Computed values

- reaction Mo(CH2CHCH2)Cp(CO)2(g) + 1/5 NH3(g) → Mo(s) + 13/5 CH2CCH2(g) + 1/5 HCN(g) + 2 CO(g): ωB97M(2) with measured sublimation enthalpies (remark: the same calculation in ωB97M-V missed its lab check) reaction enthalpy at 298 K 5.08 eV
- SnO₂(110) (rutile, fluorinated, F coverage 9.3 nm⁻²), ligand transfer F* + Hhfac → hfac* + HF, which hands hfac to a top Sn atom (originally bonded to 5 O and 1 F), 1.29 nm² cell: transition-state theory on HSE06-D3(BJ)//r2SCAN+rVV10 (remark: r2SCAN+rVV10 missed its lab check on barriers; a lower path may exist; sensitive to the slab's thickness) log10 of the rate constant (s⁻¹) from the adsorbed state at 150 °C 0.5, log10 of the rate constant (s⁻¹) from the adsorbed state at 250 °C 2.8, log10 of the rate constant (s⁻¹) from the adsorbed state at 350 °C 4.3
- amorphous In-Ga oxide (In:Ga = 2:1), In atom (bonded to 6 O at 2.10 to 2.60 Å), defect-free, quenched sample 3: r2SCAN with semicore states (remark: such values missed their lab check, which had only other elements; a learned potential made the glass) ¹¹⁵In nuclear quadrupole coupling constant (C_Q) 134 MHz
- Al₂O₃/4H-SiC(0001), O atom (bonded to 1 C at 1.49 Å and 2 Al at 1.75 to 2.17 Å; 2.1 Å from the defect's centre; 0.6 Å into the amorphous Al2O3 from the interface at the C face (000-1) of 4H-SiC) at an O vacancy (charge +2; 1.8 Å into the amorphous Al2O3 from the interface at the C face (000-1) of 4H-SiC) in a stack: r2SCAN ΔSCF on HSE06 geometries (remark: atoms' shifts narrowly missed their lab check; one small model of the interface; includes a wider rearrangement of the stack; atoms move off their sites) ΔE_B(O 1s) referenced to the average line position inside the a-Al₂O₃ layer without the defect 0.88 eV
- cubic diamond (C), Ni_C center, charge +2: DFT-PBEsol (remark: from a small supercell, whose images affect the defect strongly) interatomic separation r(Ni-C) for the 4 C atoms closest to Ni 1.76 Å, Ni–C bond-stretching force constant (4 nearest C neighbours) 21.2 eV/Å²
- amorphous In-Ga oxide (In:Ga = 1:1), O atom (bonded to 1 In and 2 Ga at 1.88 to 2.09 Å), defect-free, quenched sample 5: r2SCAN with semicore states (remark: such values missed their lab check; a learned potential made the glass) electric quadrupole coupling constant C_Q of the O-17 nucleus 4.60 MHz
- low quartz (SiO₂), Mg_Si-S_O pair, charge +1, spin 1/2, about C1 symmetry, nucleus: Si with 3 O at 1.59 to 1.61 Å and 1 S at 2.32 Å, 2.32 Å from the atom with the most spin: DD-PBE0 on HSE06 geometries (remark: this charge is never the stable one; the isotropic part lacks core polarization) isotropic part of the ²⁹Si hyperfine tensor 18.0 MHz, axial component b of the ²⁹Si hyperfine tensor (A∥ = a + 2b) -0.88 MHz
- Si–O bond scission in aqueous SiH(GeH₃)₂-OH, a molecular model of SiGe, by H2O with the aid of H₃PO₄, 3 further explicit waters, etchant at 1 mol/L, associative path: ωB97M-V/C-PCM//B3LYP-D4 (remark: this method missed its lab check) ΔG(separated reactants → reactant complex) at 25 °C 22.9 kJ mol⁻¹, free energy of TS1 with respect to the isolated reactants at 25 °C (Si–O formation with 2 H transfers) 74.8 kJ mol⁻¹, ΔG(INT) vs. separated reactants (adduct, 25 °C) 71.0 kJ mol⁻¹, free energy of the product complex with respect to the isolated reactants at 25 °C 33.4 kJ mol⁻¹
- inverse spinel Zn₂SnO₄ (P4₁22, #91), As_O center, on the 8d site with 3 Zn + 1 Sn neighbours at a mean 2.04 Å, in the growth that favours it most, with chemical potentials relative to the elements of 0 eV for As and -2.62 eV for O: r2SCAN with HSE06 band edges (remark: not checked against measurements) energy of formation for net charge +2 with the electron chemical potential at the VBM -0.96 eV
- MgO, F_O-Hᵢ pair, charge +1, spin 1/2, about C3v symmetry: DD-PBE0 on HSE06 geometries (remark: this charge is never the stable one) sum of F atomic spin populations 0.05 electrons, sum of H atomic spin populations 0.53 electrons, sum of Mg atomic spin populations 0.02 electrons, sum of O atomic spin populations 0.40 electrons
- a-As₂Se₃, one H2O molecule, at one cell's bottleneck, centred 2.07 Å from the nearest atom of the undisturbed glass, closest contact H to Se 2.15 Å, at the transition state: r2SCAN+rVV10 (remark: a learned potential made the glass; one of the path's saddles is unconfirmed, so the barrier may be too low; a lower path may be missing) 7th highest harmonic frequency of the guest (host atoms fixed) 270 1/cm, 8th highest harmonic frequency of the guest (host atoms fixed) 210 1/cm
- bilayer of SnSSe (S-Sn-Se from the bottom) with its upper layer shifted 5/6 of the cell's long diagonal from AbC CaB stacking, sites lettered from the bottom, anions in capitals, AbC AbC is at 1/3: r2SCAN+rVV10 (remark: not checked against measurements) stacking energy relative to AbC AbC 54.13 meV per unit cell, van der Waals gap (distance between facing atomic planes) 3.545 Å, ΔV (top vacuum − bottom vacuum) 596.3 mV
- gaseous PbOF2, name: difluorooxolead: G0W0@ωB97X-D3(BJ)//ωB97X-D3(BJ) (remark: not checked against measurements) ionization energy of occupied level 8, counted from the highest, degenerate levels grouped 35.8 eV
- dissociation of adsorbed AlH(CH₃)₂ into adsorbed AlH(CH₃) and CH₃ on the Al/Sc-terminated Al₃Sc(111) surface bearing 2.5 acetylacetonate (acac) per nm², 2.03 nm² cell, acac: acetylacetonate: harmonic transition-state theory on RPBE//rev-vdW-DF2 lg(k_fwd/s⁻¹) at 200 °C 8.2, lg(k_fwd/s⁻¹) at 300 °C 8.9, lg(k_fwd/s⁻¹) at 400 °C 9.4, log10(k_rev/s⁻¹) at 300 °C, per site at unit coverages 8.9, decadic logarithm of the reactive sticking coefficient at 300 °C in the absence of blocking by the layer -4.2
- Ti₅Si₃ (P6₃/mcm, #193), Cl at a vacancy trap on the Si sublattice: DFT-r2SCAN (remark: not checked against measurements) base-10 logarithm of the number of vacancies per host atom needed to bind half of the chlorine atoms at 100 °C -14.4, base-10 logarithm of the number of vacancies per host atom needed to bind half of the chlorine atoms at 400 °C -8.6, base-10 logarithm of the number of vacancies per host atom needed to bind half of the chlorine atoms at 800 °C -6.0
- V_Si near the interface of HfO₂/SiO₂ on Si₀.₅Ge₀.₅(001) strained to Si, 7.4 Å into the Si0.5Ge0.5 from interface 1, the upper (001) face of Si0.5Ge0.5 against SiO2, at a site bonded to 4 Si: TASK (remark: one site in one model; a metastable level in HSE06; a nearby site is lower; a lower state of another sort isn't counted; not converged with the cell's size; the same calculation in HSE06 missed its lab check) thermodynamic charge-state transition energy (0/-1) from the valence band top of Si₀.₅Ge₀.₅ 0.08 eV